First-principles data

wurtzite CoO(0001) with 5.7 bridging OH per nm² (a model of cobalt's native oxide) versus amorphous SiO2 with 4.1 OH per nm², initial uptake of HfCl4 with no inhibitor, precursor at 10 Pa by transition-state theory on r2SCAN+rVV10 (no better than guessing on published processes) (remark: this method missed its lab check on sticking probabilities; first steps on ideal surfaces, not a film's selectivity; one patch of a glass that a learned potential made; the slab has a lower form; this approach missed its lab check on selectivity; uptake on oxidised Co may be too high) → log10(rate on oxidised Co / rate on SiO2) at 150 °C 0.0, log10(rate on oxidised Co / rate on SiO2) at 250 °C 0.0, log10(rate on oxidised Co / rate on SiO2) at 350 °C 0.0